Calculated properties

Zn$_3$Sn (space group Fm$\bar{3}$m, no. 225) was studied in r2SCAN, where its total magnetic moment per atom equals 0.00 μB per atom.

Within HSE06 with spin-orbit coupling where it matters, over all directions, CaTe (space group P6$_3$/mmc, no. 194) is found to have an electron effective mass m* of 0.44 m0.

Zn$_3$TiSn$_2$N$_6$ (space group Pmc2$_1$, no. 26) was studied in HSE06, where its calculated minimum direct band gap equals 2.37 eV.

Within HSE06, BP (space group R3m, no. 160) is found to have a total magnetic moment per atom of 0.00 μB per atom.